Relaxed structures from a DFT study of W on Si's site at the Si core of the Frank partial of vacancy type in SiC (P63mc)

They can include metastable forms and reference structures, such as a clean host or a free molecule. Learned potentials proposed many of the starting structures, and made any amorphous part.

The defect in the dipole's cell (C360Si359W, charge +1, net moment 1 μB), relaxed in r2SCAN:
720
Lattice="15.9459 -19.0004 0.0069 16.0182 19.0004 0.1043 0 0 12.3107" pbc="T T T"
C 15.935 -9.075 0.032
Si 19.471 -8.436 0.048
C 14.195 -6.49 0.05
C 21.252 -8.995 0.052
Si 24.797 -8.042 0.066
C 19.479 -6.546 0.069
Si 15.98 -5.931 0.066
Si 21.232 -5.869 0.071
C 16.03 -4.06 0.101
C 21.247 -4 0.088
C 10.71 -3.708 0.066
Si 17.791 -3.438 0.104
Si 12.548 -3.337 0.101
C 17.872 -1.564 0.14
Si 21.332 -0.912 0.125
C 8.989 2.864 0.119
C 19.478 3.427 0.141
Si 21.229 4.006 0.127
Si 16.025 4.059 0.145
C 10.688 5.605 0.115
Si 7.117 5.746 0.067
C 16.008 5.932 0.119
C 21.269 5.861 0.099
Si 12.456 6.374 0.117
Si 17.766 6.576 0.11
C 7.126 7.655 0.065
C 12.467 8.254 0.096
C 17.767 8.466 0.089
Si 10.659 8.68 0.087
Si 15.99 9.079 0.09
C 10.662 10.564 0.067
C 12.692 -1.511 0.181
Si 10.981 -0.87 0.232
Si 16.129 -0.934 0.152
C 16.12 0.931 0.179
C 21.24 0.916 0.248
Si 14.384 1.551 0.199
Si 19.511 1.558 0.191
C 14.29 3.41 0.157
Si 10.732 3.745 0.152
C 11.044 0.918 0.29
Si 9.223 1.023 0.396
Si 6.357 0.231 1.224
C 4.494 -0.356 1.348
C 25.255 0.454 1.303
C 7.999 -3.317 1.407
C 2.629 -2.901 1.449
Si 4.459 -2.305 1.421
Si 0.796 0.326 1.432
C 16.784 -16.752 1.475
C 18.618 -14.199 1.522
C 13.232 -14.04 1.505
Si 15.032 -13.488 1.517
Si 20.407 -13.518 1.549
C 15.04 -11.571 1.544
C 9.727 -11.108 1.521
Si 13.284 -10.825 1.539
C 7.944 -8.389 1.504
Si 11.512 -8.149 1.54
C 6.165 -5.674 1.478
Si 7.97 -5.223 1.464
Si 24.191 -1.149 1.494
C 30.896 -0.306 1.55
Si 27.231 0.553 1.513
C 6.35 2.286 1.48
Si 2.668 2.879 1.472
C 20.401 -11.587 1.575
Si 18.607 -10.996 1.563
C 18.598 -9.095 1.581
C 13.264 -8.934 1.556
C 23.924 -8.745 1.602
Si 16.829 -8.457 1.577
Si 22.117 -8.305 1.596
C 16.844 -6.567 1.602
C 22.117 -6.432 1.609
C 11.519 -6.267 1.557
Si 18.608 -5.937 1.611
Si 13.338 -5.833 1.591
Si 23.863 -5.708 1.602
C 18.647 -4.062 1.638
C 13.398 -3.984 1.635
C 23.842 -3.875 1.599
Si 15.181 -3.418 1.645
Si 20.394 -3.405 1.635
Si 9.817 -3.011 1.608
Si 25.51 -2.984 1.587
C 29.112 -2.933 1.576
C 27.368 2.518 1.57
Si 29.195 3.03 1.582
Si 8.038 3.307 1.632
Si 23.856 3.769 1.585
C 8.029 5.219 1.618
C 23.93 5.625 1.598
Si 25.749 5.993 1.608
Si 9.776 6.096 1.645
Si 20.41 6.514 1.639
C 9.796 7.982 1.628
Si 7.981 8.373 1.606
C 15.122 8.424 1.633
C 20.416 8.394 1.621
Si 23.993 8.722 1.612
Si 13.328 8.941 1.631
Si 18.653 9.08 1.624
C 13.319 10.842 1.61
C 18.641 10.978 1.607
Si 11.511 11.296 1.604
Si 22.202 11.417 1.603
Si 16.858 11.634 1.606
C 11.497 13.215 1.593
C 16.842 13.557 1.587
Si 13.221 14.085 1.587
Si 18.641 14.174 1.579
Si 14.978 16.754 1.563
C 15.278 -1.553 1.691
C 20.492 -1.543 1.67
Si 13.549 -0.915 1.719
Si 18.724 -0.935 1.682
C 18.681 0.93 1.726
Si 16.945 1.565 1.717
C 11.678 3.321 1.703
C 16.889 3.441 1.687
C 22.066 3.371 1.662
Si 13.407 3.99 1.692
Si 18.63 4.063 1.678
C 13.37 5.842 1.66
C 18.637 5.936 1.652
Si 15.123 6.538 1.654
C 9.951 -1.18 1.8
C 13.568 0.927 1.75
Si 11.827 1.507 1.804
Si 22.106 1.526 1.799
C 8.765 -0.069 2.045
C 7.283 -0.559 2.611
Si 7.182 -2.51 2.901
Si 3.57 0.306 2.921
C 14.043 -16.691 3.014
Si 15.88 -16.095 3.02
Si 12.378 -13.305 3.049
Si 8.846 -7.85 3.042
C 8.832 -5.95 3.02
Si 5.314 -4.946 3.009
C 5.347 -3.002 2.97
C 1.721 -0.324 2.96
W 24.432 1.013 2.964
C 3.588 2.238 3.002
Si 5.406 2.908 3.028
C 15.914 -14.172 3.051
Si 17.714 -13.555 3.065
C 17.716 -11.636 3.094
C 12.379 -11.392 3.073
Si 15.942 -10.969 3.088
Si 21.264 -10.885 3.122
Si 10.634 -10.573 3.062
C 15.935 -9.074 3.109
C 21.252 -8.994 3.129
C 10.598 -8.682 3.072
Si 14.177 -8.368 3.102
Si 19.473 -8.433 3.126
Si 24.797 -8.041 3.142
C 14.195 -6.49 3.127
C 19.483 -6.542 3.147
C 24.798 -6.163 3.139
Si 15.98 -5.93 3.144
Si 10.661 -5.572 3.095
Si 26.523 -5.274 3.137
C 10.709 -3.708 3.144
Si 23.001 -3.314 3.146
C 26.494 -3.327 3.13
Si 28.17 -2.336 3.112
C 23.194 -1.356 3.135
C 28.065 -0.267 3.07
Si 29.98 0.361 3.089
C 24.688 3.042 3.114
Si 26.541 3.297 3.125
C 5.383 4.872 3.08
C 26.595 5.227 3.143
Si 7.117 5.746 3.144
Si 23.074 6.323 3.143
C 7.126 7.655 3.143
C 23.076 8.198 3.149
C 10.661 10.565 3.145
C 21.304 10.847 3.144
C 15.974 10.983 3.148
Si 14.175 11.551 3.145
Si 19.539 11.588 3.142
C 14.148 13.494 3.128
C 19.529 13.508 3.122
Si 15.932 14.188 3.123
C 15.905 16.118 3.103
Si 17.732 16.751 3.09
Si 21.237 -5.863 3.151
C 16.031 -4.059 3.178
C 21.261 -3.985 3.169
Si 17.793 -3.437 3.183
Si 12.548 -3.337 3.178
C 17.874 -1.563 3.218
Si 16.13 -0.934 3.231
Si 21.344 -0.904 3.211
C 8.988 2.864 3.197
C 14.291 3.41 3.236
C 19.481 3.428 3.221
Si 10.732 3.745 3.23
Si 21.236 3.996 3.207
Si 16.027 4.059 3.224
C 10.688 5.605 3.192
C 16.008 5.932 3.197
C 21.273 5.852 3.179
Si 12.456 6.375 3.195
Si 17.767 6.575 3.189
C 12.467 8.255 3.174
C 17.767 8.466 3.167
Si 10.658 8.68 3.165
Si 21.321 8.957 3.156
Si 15.99 9.079 3.168
C 12.692 -1.511 3.259
Si 10.98 -0.87 3.31
C 16.124 0.931 3.261
C 21.24 0.922 3.319
Si 14.386 1.551 3.28
Si 19.509 1.563 3.271
C 11.043 0.918 3.368
Si 9.223 1.023 3.474
Si 6.357 0.231 4.301
C 4.494 -0.356 4.426
Si 7.97 -5.223 4.541
C 7.999 -3.317 4.485
C 2.629 -2.901 4.526
Si 4.459 -2.305 4.498
Si 0.798 0.326 4.51
C 16.785 -16.752 4.552
C 18.618 -14.199 4.599
C 13.232 -14.041 4.584
Si 15.033 -13.488 4.594
Si 20.407 -13.518 4.626
C 15.04 -11.571 4.622
C 9.729 -11.106 4.598
Si 18.607 -10.996 4.64
Si 13.283 -10.826 4.615
C 13.264 -8.934 4.633
C 7.944 -8.388 4.58
Si 11.512 -8.149 4.617
C 11.519 -6.267 4.634
C 6.165 -5.674 4.556
C 30.9 -0.305 4.629
Si 27.257 0.528 4.623
C 6.349 2.286 4.558
Si 2.668 2.879 4.55
Si 14.98 16.755 4.641
C 20.401 -11.587 4.652
C 18.598 -9.095 4.658
C 23.924 -8.745 4.679
Si 16.829 -8.457 4.654
Si 22.117 -8.306 4.673
C 16.845 -6.567 4.679
C 22.118 -6.433 4.687
Si 18.609 -5.937 4.689
Si 13.338 -5.833 4.668
Si 23.864 -5.713 4.68
C 18.649 -4.062 4.715
C 13.398 -3.984 4.713
C 23.847 -3.882 4.682
Si 15.181 -3.418 4.722
Si 20.396 -3.403 4.717
Si 9.817 -3.011 4.686
Si 25.513 -2.998 4.68
C 29.114 -2.933 4.654
C 20.499 -1.54 4.749
Si 24.239 -1.138 4.719
C 25.356 0.374 4.659
C 27.373 2.511 4.66
Si 29.197 3.028 4.665
Si 8.038 3.307 4.709
Si 23.866 3.787 4.665
C 8.029 5.219 4.696
C 23.932 5.633 4.675
C 13.37 5.842 4.738
C 18.639 5.935 4.731
Si 25.751 5.996 4.683
Si 9.776 6.097 4.723
Si 15.123 6.538 4.732
Si 20.412 6.512 4.717
C 9.796 7.982 4.706
Si 7.981 8.374 4.684
C 15.122 8.424 4.711
C 20.417 8.392 4.698
Si 23.993 8.723 4.688
Si 13.328 8.941 4.708
Si 18.654 9.08 4.702
C 13.319 10.843 4.687
C 18.642 10.978 4.685
Si 11.511 11.296 4.681
Si 22.202 11.417 4.681
Si 16.858 11.634 4.683
C 11.496 13.217 4.67
C 16.842 13.557 4.665
Si 13.222 14.086 4.664
Si 18.64 14.175 4.657
C 15.277 -1.554 4.768
Si 13.549 -0.916 4.796
Si 18.73 -0.935 4.76
C 13.567 0.926 4.828
C 18.697 0.93 4.811
Si 16.954 1.564 4.8
C 11.678 3.321 4.78
C 16.893 3.44 4.766
C 22.082 3.361 4.751
Si 13.407 3.99 4.77
Si 18.634 4.061 4.759
C 9.95 -1.18 4.878
Si 11.827 1.506 4.882
Si 22.156 1.52 4.86
C 8.764 -0.069 5.122
C 7.283 -0.559 5.689
C 5.346 -3.002 6.048
Si 7.181 -2.51 5.979
C 1.722 -0.324 6.039
Si 3.57 0.307 5.999
Si 24.56 1.259 6.048
C 14.047 -16.692 6.094
Si 15.88 -16.095 6.098
C 15.914 -14.172 6.129
Si 17.715 -13.555 6.142
Si 12.382 -13.301 6.127
Si 10.635 -10.571 6.14
C 10.599 -8.68 6.149
Si 8.846 -7.849 6.119
C 8.832 -5.95 6.097
Si 5.314 -4.946 6.087
C 3.588 2.238 6.08
Si 5.406 2.908 6.106
C 17.717 -11.636 6.172
C 12.38 -11.389 6.151
Si 15.942 -10.969 6.166
Si 21.264 -10.885 6.199
C 15.935 -9.074 6.186
C 21.252 -8.995 6.207
Si 14.177 -8.368 6.179
Si 19.472 -8.435 6.204
Si 24.798 -8.043 6.22
C 14.195 -6.49 6.204
C 19.48 -6.546 6.225
C 24.8 -6.167 6.217
Si 15.98 -5.931 6.221
Si 21.233 -5.869 6.23
Si 10.66 -5.572 6.173
Si 26.525 -5.274 6.219
C 21.252 -3.999 6.247
C 10.709 -3.708 6.221
Si 22.987 -3.327 6.229
C 26.501 -3.338 6.215
Si 28.174 -2.338 6.195
C 23.149 -1.427 6.225
C 28.099 -0.274 6.162
Si 29.986 0.356 6.175
C 24.686 3.081 6.197
Si 26.552 3.322 6.207
C 5.383 4.872 6.158
C 26.596 5.239 6.221
Si 7.117 5.746 6.222
Si 23.072 6.331 6.222
C 7.126 7.655 6.22
C 23.076 8.203 6.226
C 17.767 8.466 6.244
Si 10.659 8.68 6.242
Si 21.32 8.959 6.233
Si 15.99 9.079 6.245
C 10.662 10.565 6.222
C 21.304 10.848 6.222
C 15.974 10.983 6.226
Si 14.175 11.551 6.223
Si 19.538 11.588 6.22
C 14.148 13.494 6.206
C 19.529 13.508 6.2
Si 15.931 14.188 6.201
C 15.906 16.118 6.182
Si 17.732 16.751 6.168
C 16.031 -4.06 6.255
Si 17.792 -3.438 6.259
Si 12.548 -3.337 6.256
C 17.874 -1.564 6.294
C 12.691 -1.512 6.336
Si 16.131 -0.935 6.307
Si 21.358 -0.913 6.298
C 16.125 0.93 6.337
C 8.988 2.864 6.274
C 14.292 3.41 6.313
C 19.491 3.425 6.299
Si 10.732 3.745 6.307
Si 21.243 3.996 6.292
Si 16.028 4.059 6.301
C 10.688 5.605 6.27
C 16.008 5.932 6.274
C 21.275 5.853 6.257
Si 12.456 6.375 6.272
Si 17.767 6.575 6.266
C 12.467 8.254 6.251
Si 10.98 -0.87 6.387
C 11.043 0.918 6.445
C 21.314 0.921 6.407
Si 14.387 1.551 6.356
Si 19.552 1.558 6.35
Si 9.222 1.023 6.552
Si 6.357 0.231 7.379
C 4.494 -0.356 7.504
C 16.786 -16.752 7.631
C 6.165 -5.673 7.633
Si 7.97 -5.223 7.619
C 7.999 -3.317 7.562
C 2.629 -2.901 7.604
Si 4.459 -2.305 7.576
Si 0.799 0.325 7.591
C 25.285 0.445 7.6
C 6.349 2.286 7.636
Si 2.668 2.879 7.628
C 18.618 -14.199 7.677
C 13.233 -14.039 7.662
Si 15.033 -13.487 7.672
Si 20.407 -13.518 7.704
C 15.041 -11.57 7.699
C 20.401 -11.587 7.73
C 9.73 -11.1 7.676
Si 18.607 -10.996 7.718
Si 13.285 -10.824 7.693
C 18.597 -9.096 7.736
C 13.264 -8.933 7.71
Si 16.828 -8.458 7.732
C 7.944 -8.386 7.658
Si 11.512 -8.148 7.695
C 11.519 -6.267 7.712
Si 13.338 -5.833 7.745
C 29.116 -2.936 7.735
Si 24.232 -1.112 7.734
C 30.905 -0.306 7.712
Si 27.214 0.526 7.679
C 27.369 2.517 7.734
Si 29.194 3.028 7.742
C 11.498 13.213 7.75
C 16.842 13.557 7.743
Si 13.222 14.085 7.744
Si 18.64 14.175 7.735
Si 14.98 16.754 7.721
C 23.924 -8.747 7.757
Si 22.117 -8.308 7.751
C 16.843 -6.568 7.757
C 22.117 -6.437 7.765
Si 18.608 -5.938 7.767
Si 23.866 -5.717 7.76
C 18.645 -4.063 7.792
C 13.397 -3.984 7.79
C 23.847 -3.895 7.76
Si 15.18 -3.419 7.799
Si 20.392 -3.404 7.793
Si 9.817 -3.011 7.764
Si 25.501 -2.984 7.756
C 15.276 -1.554 7.844
C 20.489 -1.541 7.826
Si 18.728 -0.936 7.836
Si 8.038 3.307 7.787
C 16.893 3.44 7.842
C 22.087 3.364 7.836
Si 23.87 3.809 7.752
Si 13.407 3.99 7.847
Si 18.636 4.06 7.835
C 8.029 5.218 7.773
C 23.93 5.649 7.752
C 13.37 5.842 7.815
C 18.639 5.934 7.807
Si 25.752 6.005 7.764
Si 9.776 6.096 7.801
Si 15.123 6.538 7.809
Si 20.411 6.514 7.794
C 9.796 7.981 7.783
Si 7.981 8.373 7.761
C 15.122 8.424 7.788
C 20.416 8.394 7.775
Si 23.993 8.726 7.766
Si 13.329 8.94 7.786
Si 18.654 9.081 7.779
C 13.319 10.841 7.765
C 18.641 10.978 7.762
Si 11.512 11.295 7.76
Si 22.202 11.418 7.758
Si 16.858 11.634 7.761
Si 13.548 -0.916 7.872
C 13.567 0.926 7.904
C 18.705 0.929 7.879
Si 16.959 1.564 7.87
C 11.678 3.321 7.857
C 9.95 -1.18 7.956
Si 11.827 1.506 7.958
Si 22.17 1.522 8.007
C 8.765 -0.069 8.2
C 7.283 -0.559 8.766
Si 24.476 1.282 9.039
C 5.347 -3.002 9.125
Si 7.182 -2.51 9.057
C 1.723 -0.324 9.118
Si 3.57 0.306 9.077
C 14.043 -16.692 9.171
Si 15.878 -16.096 9.175
C 15.913 -14.172 9.206
Si 17.714 -13.555 9.22
Si 12.382 -13.297 9.205
C 17.716 -11.636 9.25
C 12.382 -11.386 9.228
Si 15.942 -10.97 9.244
Si 10.636 -10.568 9.218
C 10.599 -8.679 9.228
Si 8.846 -7.848 9.197
C 8.832 -5.95 9.175
Si 5.314 -4.946 9.165
C 28.071 -0.272 9.229
Si 29.972 0.356 9.247
C 3.588 2.238 9.158
Si 5.406 2.909 9.184
C 5.383 4.872 9.236
Si 17.732 16.751 9.246
Si 21.264 -10.886 9.277
C 15.934 -9.075 9.264
C 21.251 -8.996 9.285
Si 14.177 -8.367 9.257
Si 19.472 -8.436 9.281
Si 24.799 -8.045 9.298
C 14.194 -6.49 9.282
C 19.48 -6.547 9.302
C 24.801 -6.172 9.296
Si 15.979 -5.931 9.299
Si 21.233 -5.869 9.306
Si 10.66 -5.572 9.251
Si 26.523 -5.274 9.295
C 16.029 -4.06 9.333
C 21.251 -4 9.323
C 10.709 -3.708 9.299
Si 17.79 -3.438 9.336
Si 12.548 -3.337 9.333
Si 22.987 -3.322 9.295
C 26.496 -3.339 9.291
Si 28.165 -2.337 9.269
C 23.149 -1.423 9.277
C 24.693 3.099 9.266
Si 26.544 3.328 9.28
C 26.6 5.246 9.298
C 10.688 5.605 9.348
Si 7.118 5.746 9.3
C 21.272 5.857 9.334
Si 23.069 6.337 9.299
Si 12.456 6.374 9.35
Si 17.767 6.575 9.342
C 7.126 7.655 9.298
C 23.075 8.208 9.304
C 12.468 8.253 9.329
C 17.767 8.466 9.322
Si 10.659 8.679 9.32
Si 21.319 8.961 9.311
Si 15.99 9.079 9.323
C 10.663 10.562 9.3
C 21.304 10.85 9.299
C 15.974 10.983 9.304
Si 14.176 11.551 9.301
Si 19.538 11.589 9.298
C 14.149 13.493 9.284
C 19.529 13.509 9.278
Si 15.932 14.187 9.279
C 15.906 16.117 9.261
C 17.869 -1.564 9.369
C 12.692 -1.512 9.414
Si 16.128 -0.935 9.383
Si 21.35 -0.913 9.371
C 16.124 0.93 9.409
Si 14.387 1.551 9.43
Si 19.53 1.556 9.431
C 8.988 2.864 9.352
C 14.291 3.41 9.389
C 19.486 3.425 9.377
Si 10.732 3.745 9.385
Si 21.238 4 9.368
Si 16.027 4.059 9.377
C 16.008 5.932 9.351
Si 10.98 -0.87 9.465
C 11.043 0.918 9.523
C 21.267 0.917 9.499
Si 9.223 1.023 9.629
Si 6.357 0.231 10.457
C 7.999 -3.317 10.64
C 4.494 -0.356 10.582
C 25.252 0.458 10.609
C 16.785 -16.753 10.708
C 13.232 -14.039 10.739
Si 15.032 -13.488 10.749
C 7.944 -8.387 10.737
C 6.165 -5.673 10.711
Si 7.97 -5.223 10.697
C 2.63 -2.901 10.682
Si 4.459 -2.305 10.654
Si 0.796 0.325 10.667
Si 27.185 0.534 10.737
C 6.35 2.286 10.713
Si 2.668 2.879 10.705
C 18.618 -14.2 10.755
Si 20.407 -13.518 10.782
C 15.041 -11.571 10.777
C 20.401 -11.587 10.808
C 9.73 -11.099 10.754
Si 18.607 -10.997 10.795
Si 13.285 -10.823 10.772
C 18.597 -9.096 10.814
C 13.264 -8.932 10.789
C 23.924 -8.746 10.836
Si 16.828 -8.458 10.81
Si 22.117 -8.308 10.828
Si 11.512 -8.148 10.773
C 16.842 -6.568 10.835
C 22.117 -6.437 10.842
C 11.519 -6.267 10.79
Si 18.606 -5.939 10.844
Si 13.338 -5.833 10.824
Si 23.865 -5.717 10.834
C 23.844 -3.894 10.832
Si 9.818 -3.011 10.841
Si 25.498 -2.981 10.829
C 29.113 -2.934 10.811
Si 24.225 -1.108 10.777
C 30.896 -0.307 10.785
C 27.363 2.518 10.808
Si 29.19 3.027 10.817
Si 23.867 3.813 10.817
C 23.929 5.652 10.827
Si 25.752 6.005 10.84
Si 7.981 8.373 10.839
Si 23.993 8.725 10.845
C 13.319 10.841 10.843
C 18.641 10.979 10.84
Si 11.512 11.295 10.837
Si 22.202 11.418 10.836
Si 16.858 11.634 10.839
C 11.498 13.212 10.826
C 16.842 13.556 10.821
Si 13.221 14.085 10.82
Si 18.641 14.175 10.813
Si 14.977 16.754 10.797
C 18.642 -4.064 10.869
C 13.398 -3.984 10.868
Si 15.18 -3.418 10.878
Si 20.388 -3.407 10.866
C 15.277 -1.554 10.922
C 20.478 -1.546 10.898
Si 18.719 -0.936 10.911
Si 16.947 1.565 10.948
Si 8.038 3.307 10.865
C 11.678 3.321 10.935
C 16.888 3.441 10.919
C 22.081 3.37 10.909
Si 13.407 3.99 10.924
Si 18.63 4.062 10.91
C 8.029 5.218 10.851
C 13.37 5.842 10.893
C 18.637 5.936 10.884
Si 9.776 6.096 10.879
Si 15.123 6.537 10.887
Si 20.409 6.517 10.87
C 9.796 7.981 10.861
C 15.123 8.424 10.866
C 20.416 8.396 10.853
Si 13.329 8.94 10.864
Si 18.653 9.081 10.857
C 9.951 -1.18 11.033
Si 13.549 -0.915 10.951
C 13.567 0.927 10.981
C 18.683 0.929 10.957
Si 11.827 1.507 11.036
Si 22.136 1.527 11.071
C 8.765 -0.069 11.278
C 7.284 -0.559 11.844
Si 24.423 1.296 12.038
Si 7.182 -2.51 12.134
C 14.043 -16.692 12.246
Si 5.314 -4.946 12.243
C 5.347 -3.002 12.203
C 1.721 -0.324 12.194
Si 3.57 0.306 12.154
C 3.588 2.238 12.235
Si 15.878 -16.096 12.252
C 15.913 -14.172 12.284
Si 17.714 -13.555 12.297
Si 12.38 -13.299 12.281
C 17.716 -11.636 12.328
C 12.381 -11.387 12.306
Si 15.942 -10.97 12.322
Si 10.635 -10.571 12.297
C 10.599 -8.68 12.306
Si 14.177 -8.368 12.335
Si 8.846 -7.849 12.276
C 8.832 -5.95 12.253
Si 10.661 -5.572 12.329
Si 28.164 -2.338 12.344
C 23.126 -1.426 12.326
C 28.055 -0.27 12.298
Si 29.972 0.359 12.321
Si 5.406 2.908 12.261
C 24.69 3.093 12.331
Si 26.538 3.325 12.349
C 5.383 4.872 12.314
C 15.905 16.118 12.337
Si 17.732 16.751 12.323
Si 21.264 -10.885 12.355
C 24.799 -6.166 12.375
Si 26.524 -5.275 12.369
Si 22.979 -3.326 12.359
C 26.496 -3.34 12.363
C 26.598 5.241 12.375
Si 23.071 6.328 12.379
C 23.076 8.202 12.384
Si 21.32 8.959 12.389
C 21.304 10.848 12.378
C 15.974 10.983 12.381
Si 14.175 11.551 12.378
Si 19.538 11.588 12.375
C 14.148 13.494 12.361
C 19.529 13.508 12.355
Si 15.931 14.187 12.356
